First-principles data

* (0001) face of beta-Si3N4 bearing 6.0 NH2 and 6.0 NH species per square nanometre, N atom (in C2H10N3Si; bonded to 2 H and N) of the adsorbed product of the step N-SiH(NMe2)2* + N2H4 → N-SiH(NMe2)(NHNH2)* + HNMe2 (earlier: SiH(NMe2)3 binds at N-H and loses NMe2 as HNMe2), adsorbate coverage of 0.67 per nm²: r²SCAN on r²SCAN+rVV10 geometries (remark: the product may have lower forms) initial-state Bader charge of N (no core hole) -0.82 e, final-state Bader charge of N, including the core-hole charge -0.96 e, gain in QTAIM electron population of the adsorbate due to the core hole (exaggerates the charge transfer) 0.11